First-principles data

Q: What does LAK give for InPbTe (space group R-3m)?
A: The near-Fermi-level density of states (DOS, window half-width ≈ 0.2 eV) is 0.149 states/eV per atom.

Q: What does optB86b-vdW give for HfMnRu₂ (space group #123) (on the lattice of NbMnRu2)?
A: The near-Fermi-level density of states (DOS, window half-width ≈ 0.2 eV) is 0.530 states/eV per atom, the ⟨v_F⟩ is 4.355 10⁵ m/s, the spin polarisation near the Fermi level is 51.31 % and the highest spin magnetic moment among all atomic sites is 3.139 μB.

Q: What does vdW-DF-cx give for VTiCN (space group R-3m)?
A: The near-Fermi-level density of states (DOS, window half-width ≈ 0.2 eV) is 0.446 states/eV per atom.

Task: estimate the rev-vdW-DF2 result for PbHgS₂ (space group #38).
Answer: near-Fermi-level density of states (DOS, window half-width ≈ 0.2 eV) 0.412 states/eV per atom and ⟨v_F⟩ 3.652 10⁵ m/s

Task: estimate the LAK result for TaNi₆In (space group #123).
Answer: near-Fermi-level density of states (DOS, window half-width ≈ 0.2 eV) 0.208 states/eV per atom

Q: What does DFT-HSE06 give for AuGa (space group P63/mmc)?
A: The near-Fermi-level density of states (DOS, window half-width ≈ 0.2 eV) is 0.277 states/eV per atom and the ⟨v_F⟩ is 12.95 10⁵ m/s.

Q: What does vdW-DF-C09 give for Zr₃WN₄ (space group #25)?
A: The near-Fermi-level density of states (DOS, window half-width ≈ 0.2 eV) is 0.389 states/eV per atom.

Q: What does DFT-HSE06 give for TaWMo4 (space group Cmmm)?
A: The near-Fermi-level density of states (DOS, window half-width ≈ 0.2 eV) is 0.366 states/eV per atom.

Q: What does DFT-PBEsol give for As₂Te₂Se (space group #11) (remark: doubtful)?
A: The near-Fermi-level density of states (DOS, window half-width ≈ 0.2 eV) is 0.264 states/eV per atom.

Q: What does HISS give for MgLu₃O (space group #221)?
A: The near-Fermi-level density of states (DOS, window half-width ≈ 0.2 eV) is 0.466 states/eV per atom.

Q: What does optB88-vdW give for Hf₂B (space group #160)?
A: The near-Fermi-level density of states (DOS, window half-width ≈ 0.2 eV) is 0.602 states/eV per atom.

Task: estimate the DFT (LDA) result for MgNi (space group P4/mmm).
Answer: near-Fermi-level density of states (DOS, window half-width ≈ 0.2 eV) 0.528 states/eV per atom

Q: What does vdW-DF3-opt2 give for SrTi₂Ir₃ (space group #123) (on the lattice of LaTi2Ir3)?
A: The near-Fermi-level density of states (DOS, window half-width ≈ 0.2 eV) is 0.621 states/eV per atom.

Q: What does r2SCAN+D3(BJ) give for LiBaGaBi₂ (space group #119)?
A: The near-Fermi-level density of states (DOS, window half-width ≈ 0.2 eV) is 0.088 states/eV per atom.

Task: estimate the rev-vdW-DF2 result for LaTaAs₂ (space group #166) (on the lattice of LaHfAs2).
Answer: near-Fermi-level density of states (DOS, window half-width ≈ 0.2 eV) 0.429 states/eV per atom and ⟨v_F⟩ 4.118 10⁵ m/s

Task: estimate the DFT-HSE06 result for Ti₂Ge (space group #139).
Answer: near-Fermi-level density of states (DOS, window half-width ≈ 0.2 eV) 0.739 states/eV per atom